Computed values

formula; space group; functional; remark; maximum zone-center phonon frequency (no LO-TO splitting) [cm-1]
Sc2HfP2 (scandium hafnium phosphide); P4/mbm, #127; DFT-PBEsol; without LO-TO splitting; 334
BeSiSb2; I-42d, #122; SevenNet-l3i5+D3(BJ) (machine-learned potential); without LO-TO splitting; 491
YLaPS; R3m, #160; MACE-MPA-0 (machine-learned potential); without LO-TO splitting; 276
intermetallic Ti3WIr2; P4/mmm, #123; DFT-PBEsol; without LO-TO splitting; 309
intermetallic Mg2PtSn; P6_3/mmc, #194; PET-OMat-S (machine-learned potential); without LO-TO splitting; 300
intermetallic Sc3TiIr4; P4/mmm, #123; DFT-PBEsol; without LO-TO splitting; 342
SrRhGa3; I4mm; PET-MAD-S 1.6 (machine-learned potential); without LO-TO splitting; 222
MgY3N (magnesium yttrium nitride); R-3c, #167; DFT-PBEsol; without LO-TO splitting; 371
intermetallic Fe4Pt2Pd3; C2/m, #12; DFT-PBEsol; without LO-TO splitting; 251
Fe2Zr3Si4; C2/m; SevenNet-0 (machine-learned potential); without LO-TO splitting; 437
intermetallic Rh3Sn4; C2/m, #12; SevenNet-l3i5 (machine-learned potential); without LO-TO splitting; 206
CaNiSiGe2; I4mm; MACE-MPA-0 (machine-learned potential); without LO-TO splitting; 311
VFr2OF5; I4mm, #107; PET-MAD-S 1.6 (machine-learned potential); without LO-TO splitting; 961
PtSn2S5Se; Cm, #8; PET-MAD-S 1.6+D3(BJ) (machine-learned potential); without LO-TO splitting; 332
Y2SSe2; Immm, #71; PET-OMat-S (machine-learned potential); without LO-TO splitting; 255
intermetallic Rh3NiAl6; P3m1, #156; DFT-PBEsol; without LO-TO splitting; 383
Ga5PAs4; Imm2, #44; SevenNet-0 (machine-learned potential); without LO-TO splitting; 327
Y2CoAg; P4/mmm; MACE-MPA-0 (machine-learned potential); without LO-TO splitting; 161
Nb6FeAs2 (niobium iron arsenide); P-62m, #189; DFT-PBEsol; without LO-TO splitting; 275
WHg2TlF6 (tungsten mercury thallium fluoride); Immm, #71; DFT-PBEsol; without LO-TO splitting; 649
KLi2As (potassium lithium arsenide); R-3m, #166; DFT-PBEsol; without LO-TO splitting; 431
Sc6AgTe2 (scandium silver telluride); P-62m, #189; DFT-PBEsol; without LO-TO splitting; 232
La3Bi2Te (lanthanum bismuth telluride); Immm, #71; DFT-PBEsol; without LO-TO splitting; 135
CsRbY2Se4 (cesium rubidium yttrium selenide); P-6m2, #187; DFT-PBEsol; without LO-TO splitting; 225